Computed values

HSE06 hybrid DFT gives Mg2Mn3O8 [R-3m] a theoretical smallest direct gap of 4.19 eV, a crystallographic density D_x of 4.03 g/cm³ and an energy above the lowest-energy combination of other phases of 27 meV atom⁻¹.

HSE06 hybrid DFT gives Ni3CoO4 [#166] a theoretical smallest direct gap of 4.31 eV, a crystallographic density D_x of 6.73 g/cm³ and an energy above the lowest-energy combination of other phases of 10 meV atom⁻¹.

HSE06 hybrid DFT gives Rb2PdCr2Se4 [Fmmm] a theoretical smallest direct gap of 1.88 eV.

r2SCAN+U predicts that guyanaite (chromium oxyhydroxide) [#31] has a theoretical smallest direct gap of 3.13 eV.

r2SCAN meta-GGA predicts that GeRuO4 [P21/c] has a theoretical smallest direct gap of 0.43 eV.

r2SCAN+rVV10 predicts that Co3MnSe4 [#115] has a theoretical smallest direct gap of 1.03 eV.

HSE06 hybrid DFT gives Rb3NbTe4 [#217] a theoretical smallest direct gap of 1.74 eV.

HSE06 hybrid DFT gives ScBeAlC2 [P3m1] a theoretical smallest direct gap of 2.45 eV.

r2SCAN+U predicts that LuFe2CrO6 [#1] has a theoretical smallest direct gap of 0.82 eV.

r2SCAN+rVV10 predicts that NiP2Se7 [#12] has a theoretical smallest direct gap of 0.53 eV.

HSE06 hybrid DFT gives SnReCl6 [P-3] a theoretical smallest direct gap of 2.53 eV.

r2SCAN meta-GGA predicts that K2RuNb3O11 [P1] has a theoretical smallest direct gap of 1.21 eV.

HSE06 hybrid DFT predicts that dibarium ferrite (Ba2Fe2O5) [#63] has a theoretical smallest direct gap of 4.45 eV.

HSE06 hybrid DFT gives SrCrSb [P4/nmm] a theoretical smallest direct gap of 0.51 eV.

r2SCAN+U predicts that Ni2TiO5 [P-1] has a theoretical smallest direct gap of 1.07 eV.

r2SCAN meta-GGA gives ZnScNb2N5 [#8] a theoretical smallest direct gap of 1.20 eV.